Simulation summary

r2SCAN+SOC run on Magnéli phase V9O17 (remark: doubtful: the cells may differ in a second way, such as a distortion that only some of them made, so their differences needn't come from the stated change) finished: density of states within about 0.4 eV of the Fermi energy = 0.393 states/eV per atom, maximum local spin moment = 1.454 μ_B
r2SCAN-L run on β-GaCo, uniaxially strained by +1.2% along [001] (remark: doubtful: the average over energy may be far from the value at the Fermi level itself, and can even change the other way) finished: density of states within about 0.2 eV of the Fermi energy = 0.656 states/eV per atom
PET-MAD-S 1.6 (machine-learned potential) run on La5ScSb6 (C2/m) finished: B0 = 49 GPa
rev-vdW-DF2 run on Sc2Cu2YTe2O4 (#139), lattice fixed to that of YCu2Bi2Te2O4 finished: density of states within about 0.4 eV of the Fermi energy = 0.149 states/eV per atom
LDA run on CuBa2O2Cl2 (#139) finished: softest optical mode frequency at q = 0 (negative if unstable) = 82.73 cm⁻¹
r2SCAN+D3(BJ) run on alpha-perfluoromethane, 2 GPa finished: calculated bandgap = 10.9 eV
BEEF-vdW run on niobium gallium carbide MAX phase finished: average volume per atom = 15 A^3/atom
PBEsol run on MoNb6TaC4 (#156) finished: formation energy from the elements = -0.5 eV atom⁻¹
PBEsol+SOC run on GaPd8Co2 (#12) finished: density of states within about 0.4 eV of the Fermi energy = 1.043 states/eV per atom, maximum local spin moment = 2.027 μ_B, magnitude of the largest atomic orbital magnetic moment = 0.101 μ_B
MS-PBEl run on Al9Cu4Ni2 (#164), 5 GPa finished: average volume per atom = 14 A^3/atom
mTASK run on InCoZrMg (#216), lattice fixed to that of MgZrIrIn (remark: doubtful) finished: maximum local spin moment = 1.595 μ_B
HSE12 run on NbIrCo (P63/mmc) (remark: without LO-TO splitting) finished: top zone-centre optical mode = 252 cm⁻¹